Compound & Functional & Remark & Result \\
\hline
(0001) face of alpha-phase Al$_{2}$O$_{3}$, fluorinated to 15.3 bridging F per nm² & r2SCAN on r2SCAN+rVV10 geometries & - & electronic dielectric constant (in the middle of a thin slab, along its normal) 2.9 \\
clean monoclinic HfO$_{2}$(-111) surface & r2SCAN on r2SCAN+rVV10 geometries & - & electronic dielectric constant (in the middle of a thin slab, along its normal) 4.6 \\
bare GaP(110) & r2SCAN on r2SCAN+rVV10 geometries & - & electronic dielectric constant (in the middle of a thin slab, along its normal) 10.3 \\
Ge(110):H with a single H on every topmost Ge atom & r2SCAN on r2SCAN+rVV10 geometries & - & electronic dielectric constant (in the middle of a thin slab, along its normal) 13.0 \\
amorphous In-Ga-Zn-O (In:Ga:Zn = 3:2:1) & DD-PBE0 & a learned potential made the glass & electronic dielectric constant 3.75 \\
a-In-Zn-O with an In:Zn atomic ratio of 1:5 & r2SCAN & a learned potential made the glass & electronic dielectric constant 4.54; density 5.92 g/cm³ \\
a-In-Zn-O with an In:Zn atomic ratio of 1:3 & DD-PBE0 & a learned potential made the glass & electronic dielectric constant 3.97 \\
a-Ga-Zn-O with an Ga:Zn atomic ratio of 5:1 & r2SCAN & a learned potential made the glass & electronic dielectric constant 3.56; density 5.20 g/cm³ \\
AlN(0001) surface with 3/4 of the topmost Al atoms terminated by NH$_{2}$ and the remaining 1/4 by NH$_{3}$ & r2SCAN on r2SCAN+rVV10 geometries & the slab has an unscreened polarization field & electronic dielectric constant (in the middle of a thin slab, along its normal) 4.3 \\